Computed values

Formula & Space group & System & Method & Remark & Result \\
\hline
Ti$_4$RuFe$_3$ & I4/mmm & biaxially strained by -0.75% in the (001) plane & SevenNet-l3i5 (machine-learned potential) & - & elastic strain energy 1.478 meV/atom; average in-plane stress (σ$_{xx}$ + σ$_{yy}$)/2 (tensile > 0) -2.405 GPa \\
Ni3N2 & R-3c & - & HSE & doubtful: it relaxed to a cell whose proportions differ from the given one's by over 8%; without LO-TO splitting & highest optical phonon frequency at Γ 606 cm-1 \\
rhombohedral Mg5SSeTe3 & R3m & +2.4% uniaxial strain along [1-100], other dimensions held & HSE & - & avg. NN distance r$_{NN}$ 2.637 Å; minimum distance from S to its nearest neighbors 2.450 Å; distance from S to its farthest first-shell neighbor 2.653 Å \\
TiIr5 & F-43m & on the lattice of TiCo5 & vdW-DF-cx & - & density of states N(E) averaged over approximately E$_F$ ± 0.2 eV 0.965 states/eV per atom \\
SrCuO$_2$ & Cmcm & - & WC & - & density of states N(E) averaged over approximately E$_F$ ± 0.2 eV 0.170 states/eV per atom \\
GaNbF$_8$ & Cmmm & - & WC & - & theoretical direct gap E$_g$,dir 3.535 eV \\
ZrTiGe$_2$O$_8$ & I$\bar{4}$ & +2.4% (001) biaxial strain, out-of-plane dimension fixed & r²SCAN & doubtful & electron band mass 8.35 m0 \\
HfTiSi$_4$ & F222 & biaxially strained by +2.4% in the (001) plane & MACE-MPA-0 (machine-learned potential) & - & atomic volume 15.7 Å^3/atom \\
AlB3N3As & P-6m2 & - & r²SCAN+rVV10 & - & cell parameter a 3.153 Å; cell length c 13.59 Å; ρ 2.503 g cm⁻³; avg. NN distance r$_{NN}$ 1.820 Å \\
MgZn2HgTe4 & I-4 & - & evGW0@r²SCAN & - & theoretical band gap 2.06 eV \\
InBPSb & P3m1 & - & PBE0-1/3 & - & theoretical band gap 2.02 eV \\
Cr$_4$ZrSe$_8$ & P$\bar{3}$m1 & biaxially strained by +2.25% in the (0001) plane & SevenNet-0 (machine-learned potential) & - & atomic volume 22.0 Å^3/atom \\